wurtzite ZnO in P63mc, Ag on Zn's site next to a vacancy of Zn, charge 0, spin 1/2, about Cs symmetry by PBEsol on HSE06 geometries (remark: not a gapped ground state in this method) → summed spin population Σρ(Ag) 0.00 electrons, summed spin population Σρ(O) 0.88 electrons, summed spin population Σρ(Zn) 0.13 electrons
beta-gallia in C2/m, monoclinic, substitutional Ag on the Ga site (Ag_{Ga}), +1 charge state, spin-1/2, at the Ga site with 6 O neighbors at an average distance of 2.00 Å, near-C1 symmetry by PBEsol on HSE06 geometries → summed spin population Σρ(Ag) 0.30 electrons, summed spin population Σρ(Ga) 0.01 electrons, summed spin population Σρ(O) 0.69 electrons